SnSSe (P6<sub>3</sub>mc, hexagonal) was studied in LDA (VWN), where its calculated smallest direct gap equals 0.909 eV.